First-principles data

intermetallic Ca$_{2}$PtZn$_{6}$ (space group P$\bar{3}$m1, no. 164) was studied in r²SCAN, where its ρ × λ (worst axis) equals 15.8 ×10⁻¹⁶ Ω m².
ordered Sr$_{0.5}$Ca$_{0.5}$Ga$_{0.5}$Al$_{0.5}$ (space group Amm2, no. 38) was studied in r²SCAN, where its ρ × λ (worst axis) equals 31.8 ×10⁻¹⁶ Ω m².
Within r²SCAN, Ti$_{3}$CNS (space group P$\bar{3}$m1, no. 164) is found to have a ρ × λ (worst axis) of 21.8 ×10⁻¹⁶ Ω m².
intermetallic Sc$_{2}$MgIn$_{5}$ (space group Pbam, no. 55) was studied in r²SCAN, where its ρ × λ (worst axis) equals 20.4 ×10⁻¹⁶ Ω m².
Within r²SCAN, intermetallic BaPd (space group P6$_{3}$/mmc, no. 194) is found to have a ρ × λ (worst axis) of 85.8 ×10⁻¹⁶ Ω m².
Within r²SCAN, Zr2NbZn (space group P4/mmm) is found to have a ρ × λ (worst axis) of 13.3 ×10⁻¹⁶ Ω m².
Within r²SCAN, Nb7V (space group I4/mmm) is found to have a ρ × λ (worst axis) of 9.28 ×10⁻¹⁶ Ω m².
Within r²SCAN, Sc3ZrIr4 (space group R-3m) is found to have a ρ × λ (worst axis) of 13.8 ×10⁻¹⁶ Ω m² and a degree of transport spin polarisation of 76 %.
Sr$_{2}$Pd$_{5}$Ge$_{3}$ (strontium palladium germanide) (space group Ibam, no. 72) was studied in r²SCAN, where its ρ × λ (worst axis) equals 34.6 ×10⁻¹⁶ Ω m².
Within r²SCAN, LaAuAl3 (space group I4mm) is found to have a ρ × λ (worst axis) of 23.4 ×10⁻¹⁶ Ω m².
LaFeC (lanthanum iron carbide) (space group Fmmm, no. 69) was studied in r2SCAN+rVV10, where its ρ × λ (worst axis) equals 84.0 ×10⁻¹⁶ Ω m².
Within r²SCAN, intermetallic La$_{3}$Mg$_{9}$Ag$_{2}$ (space group Immm, no. 71) is found to have a ρ × λ (worst axis) of 28.2 ×10⁻¹⁶ Ω m².